| Formula | Space group | System | measured | Functional | Remark | Result |
|---|---|---|---|---|---|---|
| HfTi<sub>3</sub>O<sub>8</sub> | Cm | +2% biaxial strain in the (100) plane, other dimensions held | - | mBJ | - | computed E<sub>g</sub> (direct) 3.561 eV |
| Sb<sub>2</sub>Ga<sub>3</sub>As<sub>5</sub> | Imm2 | - | - | HSE06 | - | computed E<sub>g</sub> (direct) 1.748 eV |
| Ag3NbS2Se2 | Cmm2 | - | - | RS-DDH | - | computed E<sub>g</sub> (direct) 2.969 eV |
| In<sub>4</sub>Ga<sub>2</sub>Te<sub>3</sub>Se<sub>3</sub> | P3m1 | +2.4% biaxial strain in the (0001) plane | - | N12-SX | - | computed E<sub>g</sub> (direct) 0.563 eV |
| Rb<sub>2</sub>CaSe<sub>2</sub>O<sub>8</sub> | R-3m | -1.5% biaxial strain in the (0001) plane | - | HSE06 | - | computed E<sub>g</sub> (direct) 6.051 eV; hole effective mass (harmonic mean over directions) 5.850 m_e; elastic strain energy 2.366 meV per atom; mean in-plane stress σ<sub>∥</sub> (positive = tensile) -1.394 GPa |
| 2H-zinc monosulfide | - | started as wurtzite | band gap 3.91 eV (2H, 2 K, gap at Gamma) | evGW@r²SCAN | - | computed E<sub>g</sub> (direct) 4.021 eV |
| GeSn<sub>4</sub>S<sub>7</sub>Se<sub>3</sub> | P3m1 | - | - | GW (G0W0 from HSE06) | - | computed E<sub>g</sub> (direct) 1.627 eV |
| PbO2 | Pnma | +0.75% biaxial strain in the (010) plane | - | HSE06 | doubtful | computed E<sub>g</sub> (direct) 0.640 eV |
| Mg3HgZnS5 | R3m | +1% biaxial strain in the (11-20) plane | - | r²SCAN | - | computed E<sub>g</sub> (direct) 1.567 eV |
| Pb<sub>4</sub>GeS<sub>2</sub>Se<sub>3</sub> | R-3m | - | - | MS-PBEl | - | computed E<sub>g</sub> (direct) 0.411 eV |
| YAuOS | Cmme | - | - | evGW0@PBEsol | - | computed E<sub>g</sub> (direct) 0.658 eV |
| InWN<sub>3</sub> | Pmc2<sub>1</sub> | +3% biaxial strain in the (001) plane, other dimensions held | - | r²SCANh | - | computed E<sub>g</sub> (direct) 1.891 eV; median of the energy distribution of optical transitions 4.596 eV |
| MgCd<sub>3</sub>SSe<sub>3</sub> | P3m1 | -4.5% biaxial strain in the (0001) plane | - | r²SCAN+rVV10 | - | computed E<sub>g</sub> (direct) 1.283 eV |
| Li<sub>2</sub>BaSiO<sub>4</sub> (barium lithium orthosilicate) | I-42m | +1% biaxial strain in the (100) plane | - | B3PW91 | - | computed E<sub>g</sub> (direct) 6.745 eV; median of the energy distribution of optical transitions 12.98 eV |
| Sn<sub>3</sub>GeO<sub>8</sub> | C222 | - | - | PBEsol | - | computed E<sub>g</sub> (direct) 1.405 eV |
| high-temperature barium metasilicate | - | -2.4% biaxial strain in the (001) plane | - | PBEsol | - | computed E<sub>g</sub> (direct) 5.005 eV |
| Hf2ZrSiO8 | P-42m | - | - | HSE12s | - | computed E<sub>g</sub> (direct) 5.999 eV; median of the energy distribution of optical transitions 11.50 eV |
| Na2AlH5 | P4/mmm | - | - | HSE06 | - | computed E<sub>g</sub> (direct) 3.252 eV; hole effective mass (harmonic mean over directions) 0.899 m_e; median of the energy distribution of optical transitions 8.301 eV |
| C6H4Br2S | P21/c | - | - | HSE06+D3 | - | computed E<sub>g</sub> (direct) 3.648 eV |
| BaNiO₂ | Cmcm | +0.8% biaxial strain in the (100) plane | - | r²SCAN50 | - | computed E<sub>g</sub> (direct) 6.715 eV |
| MgMoN<sub>2</sub> | P6<sub>3</sub>/mmc | - | - | LDA | - | computed E<sub>g</sub> (direct) 1.631 eV |
| Ba<sub>2</sub>HfGeO<sub>6</sub> | P4/mmm | +2% uniaxial strain along [100] | - | PBEsol | - | computed E<sub>g</sub> (direct) 1.939 eV |
| NiCdF<sub>6</sub> | R-3 | - | - | HSE06 | - | computed E<sub>g</sub> (direct) 3.855 eV; hole effective mass (harmonic mean over directions) 3.268 m_e |
| epsilon-diindium trisulfide | - | +0.5% uniaxial strain along [11-20] | unstrained In2S3 (β, tetragonal, spinel type, I41/amd): smallest direct gap 2.03 eV | HSE06 | - | computed E<sub>g</sub> (direct) 1.692 eV; elastic strain energy 0.131 meV per atom; tension-positive uniaxial stress 0.411 GPa |